DFT results

Task: estimate the r2SCAN0 result for ordered Cd0.8Zn0.2Se0.2Te0.8 in I-4m2, No. 119 (-0.75% equibiaxial strain in (001)).
Answer: theoretical direct gap Eg,dir 2.368 eV